{"formula": "Ti₆Ru₂ZnCd₃", "sg": "I4mm", "xc": "r2SCAN-L", "remark": "doubtful: it includes the strain energy of another functional's geometry", "heat of formation [eV/atom]": -0.20}
{"formula": "LuAuSi", "sg": "P6₃/mmc", "xc": "DFT-r2SCAN", "heat of formation [eV/atom]": -0.82}
{"formula": "Au₂Al₂S₂TeSe", "sg": "P1", "xc": "PET-OMAD-S (machine-learned potential)", "heat of formation [eV/atom]": -0.49}
{"formula": "ZrCo₂P₂", "sg": "P-3m1", "xc": "DFT-HSE06", "heat of formation [eV/atom]": -0.76}